Crystal	Space group	System	Theory	Substitution energy [eV]
Re2N	P63/mmc	O substituting for N, 1 in 8	DFT (PBEsol)	-0.25